Computed values

Compound; Symmetry; Case; Functional; Remark; Result; lab value
AgSe; F-43m, #216; -; PBE; -; lattice parameter along the a axis 5.964 angstrom; -
CuFeOSe; P3m1, #156; chlorine atom occupying a selenium lattice site (Cl_Se), 25% Cl; PBE; not the ground state; "DOS within ~0.4 eV of E_F 0.691 states/eV per atom; spin polarisation near the Fermi level -58.71 %; M_tot per cell 16.72 Bohr magnetons; maximum atom-resolved spin moment 3.325 Bohr magnetons"; -
stishovite (SiO2); -; (100) slab, 18.9 Å film; LAK; -; electron affinity 3.6 eV; SiO2 (amorphous): electron affinity 0.9 eV (298 K)
ordered Ge0.875Si0.125; P3m1, #156; manganese atom occupying a silicon lattice site (Mn_Si), 1 in 4; PW91; doubtful: the moment doesn't fit the electron count, so bands are partly filled on this k-mesh; "M_tot per cell 3.227 Bohr magnetons; maximum atom-resolved spin moment 3.113 Bohr magnetons"; -
NaIn2(10-11); P6/mmm, #191; 11.1 Å film; PBE; -; electron work function 3.3 eV; -
HfGeSi2O8; I-4m2, #119; -; PBE; -; mean atomic volume 10 Å3/atom; -
ordered Al0.5Ga0.5Sb0.25As0.75; Cmm2, #35; -; PBE; -; "hole effective mass (harmonic mean over directions) 0.107 m₀; enthalpy of mixing ΔH_mix from the P-43m end members Al4SbAs3 and Ga4SbAs3 2.824 meV/atom"; -
ZnO; I4/mmm; N substituting for O, under -0.8% of biaxial strain in the (001) plane, 1 in 16; PBEsol; -; "lattice parameter along the a axis 2.998 angstrom; lattice constant c 4.300 angstrom; average nearest-neighbor distance at the 6-coordinate dopant site 2.090 angstrom; per-atom volume change ΔV/V_0 0.060 %"; -
HfNbS4; P2/m, #10; -; MACE-MPA-0 (machine-learned potential); doubtful: it includes the strain energy of another functional's geometry; ΔH_f -1.2 eV/atom; -
TiW; Cmmm, #65; -; PBE; -; "lattice parameter along the a axis 3.173 angstrom; cell length b 4.542 angstrom; lattice constant c 4.487 angstrom"; -
InGaAl4Sb6; P3m1, #156; neutral aluminum antisite on the antimony site (Al_Sb) (site 4 of 6), 36-atom cell; PBE; -; "average outward displacement of the defect's nearest neighbors -0.134 angstrom; maximum host-atom displacement 0.168 angstrom"; -
GeAsSe; -; freestanding sheet; PBEsol; -; electron affinity 4.0 eV; -